Calculated properties

Ca1 O6 Sr1 Ti2 in P4/mmm, no. 123 (keeping the SrCaZr₂O₆ lattice) was studied in DFT-PBE (remark: doubtful), where its harmonic average of the effective mass of holes over crystal directions equals 1.358 m_0.
Within revTPSS, O6 Pb2 Sn1 Zr1 in P4mm, no. 99 is found to have a harmonic average of the effective mass of holes over crystal directions of 0.647 m_0.
Within GLLB-SC, Ag1 Bi1 Br6 Cs1 K1 in F4̄3m, no. 216 (biaxially strained by +2.25% in the (110) plane) is found to have a harmonic average of the effective mass of holes over crystal directions of 0.392 m_0.
Within DFT-PBEsol, an atomically thin sheet of S2 Ti1 (keeping the SnS₂ lattice) is found to have a harmonic average of the effective mass of holes over crystal directions of 0.164 m_0.
Al2 N4 Sc1 Y1 in Pmm2, no. 25 was studied in DFT-PBE, where its harmonic average of the effective mass of holes over crystal directions equals 0.426 m_0.
Within DFT-PBE, In1 O3 Sc1 in R32, no. 155 (keeping the InGaO₃ lattice) is found to have a harmonic average of the effective mass of holes over crystal directions of 1.371 m_0.
Ba1 O6 Sr1 Ti1 Zr1 in Pmmm, no. 47 was studied in DFT-PBE, where its harmonic average of the effective mass of holes over crystal directions equals 1.285 m_0.
Li2 Nb1 O6 Ta1 in C2/c, no. 15 was studied in DFT-PBEsol (remark: doubtful), where its harmonic average of the effective mass of holes over crystal directions equals 1.484 m_0.
Ge1 N4 Si2 in Pm, no. 6 was studied in RPBE, where its harmonic average of the effective mass of holes over crystal directions equals 1.179 m_0.
Ga4Al4As7Sb in Pm (-3% uniaxial strain along [001], other dimensions held) was studied in PBE+D4, where its harmonic average of the effective mass of holes over crystal directions equals 0.165 m_0.
Within DFT-PBEsol, Ge3Si3N8 in C2 (+1.5% biaxial strain in the (001) plane) (remark: doubtful) is found to have a harmonic average of the effective mass of holes over crystal directions of 1.422 m_0.
Within PBE+D3(BJ), Ga4 In4 S1 Se7 in P3m1, no. 156 is found to have a harmonic average of the effective mass of holes over crystal directions of 0.165 m_0.